First-principles data

NbVIr₂Sn₂ [Pm] by r²SCAN => energy above the convex hull 30 meV atom⁻¹, cohesive energy Ec 5.83 eV/atom, volumetric mass density 11.04 g/cm^3, ΔHf (incl. SOC) -0.509 eV/atom